DFT results

C$_3$Ti$_2$V$_2$ [C2/m, #12], (001) slab, slab thickness = 9.9 Å by DFT-r2SCAN => work function 3.75 eV
CaPtSi [P2$_1$3, #198], (001) slab, slab thickness = 12.6 Å by HSEsol => work function 3.83 eV
Ge$_3$Se$_4$ [C2/m, #12], (010) slab, slab thickness = 9.3 Å by DFT-HSE06 (remark: doubtful: this k-mesh is coarse for a metal) => work function 5.02 eV
Fe$_8$Pt [I4/mmm, #139], (100) slab, slab thickness = 8.6 Å by vdW-DF2 => work function 4.51 eV
PdSr$_2$ [I4/mcm, #140], (101) slab, slab thickness = 12.7 Å by DFT (LDA) => work function 2.77 eV
CoCr$_2$Te$_4$ [C2/m, #12], (001) slab, slab thickness = 11.6 Å by DFT-PBEsol => work function 4.58 eV
CHf$_2$Ni [Cmcm, #63], (110) slab, slab thickness = 9.8 Å by DFT-r2SCAN => work function 3.32 eV
FeSSe [P2$_1$/c, #14], (010) slab, slab thickness = 8.3 Å by DFT-PBEsol => work function 5.01 eV
Np [P4/nmm, #129], (100) slab, slab thickness = 9.1 Å by DFT-HSE06 => work function 3.61 eV
RhCo3 [P63/mmc], (0001) surface, 4.1 Å film by HSE03 (remark: doubtful: the cells may be in different spin or electronic states, so their differences needn't come from the stated change) => work function 4.49 eV
Co$_2$InNi$_2$Sb [P$\bar{6}$m2, #187], (11$\bar{2}$0) slab, slab thickness = 4.2 Å by DFT-HSE06 (remark: not the ground state; doubtful) => work function 4.35 eV
CSi$_8$Sn [R3m, #160], (11$\bar{2}$0) slab, slab thickness = 5.6 Å by DFT-r2SCAN (remark: doubtful) => work function 4.65 eV